DFT results

compound, system, functional, remark, stable charge state q for E_F anywhere in the In0.5Ga0.5As band gap [e]
O vacancy with added NH near the interface of Al2O3 on As-terminated In0.5Ga0.5As(001), 1.0 Å deep in a-Al2O3 from interface 1 (top As-terminated (001) surface of In0.5Ga0.5As), HSE06, one site in one model; shallow levels aren't counted, 0.00